Computed values

Zn2MgCaSe4 [#1] / DFT-PBEsol / average electron effective mass 0.17 mₑ
C4H5NO4Se [#2] / rVV10 / calculated direct gap Eg,dir 2.513 eV
Sr4Li3AgTe4F4 [I-42m], -3% uniaxial strain along [110] / DFT-r2SCAN / volume per atom 22.0 Å³/atom
hafnium nitride [#216] / GW (G0W0@PBE) / calculated E_gap 0.00 eV; vs experiment: HfN (Fm-3m): band gap 0 eV (a metal, no gap)
B2 RuHf, -1.5% [111] uniaxial strain / DFT-r2SCAN / electronic DOS in a window of about ±0.2 eV centered on the Fermi energy 0.182 states/eV per atom / average band velocity magnitude at EF 7.832 10⁵ m/s / total energy per atom referenced to zero strain 3.029 meV/atom / uniaxial stress (tension positive) -3.754 GPa
Fe3Ir4Co [#139] / MACE-MPA-0 (machine-learned potential) / enthalpy of formation -0.01 eV atom⁻¹
NbNi [Pmma] / SCAN (remark: doubtful: it includes the strain energy of another functional's geometry) / enthalpy of formation -0.16 eV atom⁻¹; vs experiment: NbNi (phase not stated): formation enthalpy -45.2 kJ/mol
magnesium hexafluorostannate [#148] / DFT-r2SCAN / calculated direct gap Eg,dir 6.238 eV
Zn5MgS4Se2 [#156], at p = 3 GPa / r2SCAN+D4 / harmonic mean of the directional hole effective masses 0.458 mₑ
Ga6CoLa [#123] / DFT-PBEsol / C33 154.8 GPa / C44 45.00 GPa / Poisson's ratio νH in the Hill approximation 0.281 / aggregate compressional wave velocity VP 4.654 km/s / transverse wave speed cT in a polycrystalline solid 2.568 km/s / Debye temperature from elastic constants 327.8 K
Fe2Ba3GeO9 [#164] / DFT-PBEsol / C33 332.6 GPa / C44 85.14 GPa / maximum atom-resolved spin moment 3.064 μB / Poisson's ratio νH in the Hill approximation 0.250 / aggregate compressional wave velocity VP 6.539 km/s / transverse wave speed cT in a polycrystalline solid 3.773 km/s
Ru3Ge [#194] / DFT-PBEsol / enthalpy of formation 0.11 eV atom⁻¹
potassium tetrachloroaurate [#14], uniaxial ε_[010] = +2.4%, ε⊥ = 0 / DFT-PBEsol / average electron effective mass 0.93 mₑ
Fe3Co4Ga2 [P-3m1] / DFT-PBEsol / mass density 8.933 g/cm³ / ⟨dNN⟩ 2.426 angstrom / unit-cell parameter a 3.972 angstrom / cell parameter along the c axis 7.383 angstrom / average distance from the Ga site to its 8 nearest neighbors 2.449 angstrom
CaF2-type platinum dialuminide, +1% [111] uniaxial strain / DFT-HSE06 / calculated E_gap 0.00 eV; vs experiment: unstrained PtAl2 (Fm-3m): band gap 0 eV (a metal, no gap)
rhombohedral MoLu6O12 / DFT-PBEsol / C33 282.4 GPa / C44 78.28 GPa / Poisson's ratio νH in the Hill approximation 0.312 / aggregate compressional wave velocity VP 5.203 km/s / transverse wave speed cT in a polycrystalline solid 2.719 km/s / Debye temperature from elastic constants 389.5 K
Ir6CrMo [#123], -1.5% [100] uniaxial strain / DFT-PBEsol / electronic DOS in a window of about ±0.2 eV centered on the Fermi energy 0.649 states/eV per atom / DOS spin polarization near EF 41.21 % / maximum atom-resolved spin moment 1.926 μB / total energy per atom referenced to zero strain 6.335 meV/atom / uniaxial stress (tension positive) -9.785 GPa
Ga4In3P4As3 [#160], under biaxial strain of -3% in the (0001) plane / DFT-PBEsol / total energy per atom referenced to zero strain 20.98 meV/atom / mean biaxial stress (tension positive) -4.901 GPa
NiSe5SF2 [P1] / r2SCAN+rVV10 / volume per atom 21.0 Å³/atom
C12H12Cl4AuN2 [#2], at p = 1 GPa / r2SCAN+D3(BJ) / unit-cell parameter a 6.551 angstrom / unit-cell parameter b 7.277 angstrom / cell parameter along the c axis 8.134 angstrom / mass density 2.554 g/cm³ / ⟨dNN⟩ 1.304 angstrom / shortest center-to-vertex distance in the C coordination polyhedron 1.078 angstrom
Pb2BaTe3 [#164], under biaxial strain of +1% in the (0001) plane / DFT-HSE06 / volume per atom 37.8 Å³/atom
C22H4F8O2 [#2] / HSE06+D3(BJ) / calculated direct gap Eg,dir 2.901 eV
C9H9ClO3 [#4], at p = 1.5 GPa / HSE06+D3(BJ) / calculated direct gap Eg,dir 4.207 eV / harmonic mean of the directional hole effective masses 1.992 mₑ
Ni7Ti [#187] / r2SCAN+rVV10 / electronic DOS in a window of about ±0.2 eV centered on the Fermi energy 1.328 states/eV per atom / DOS spin polarization near EF -70.52 % / maximum atom-resolved spin moment 0.668 μB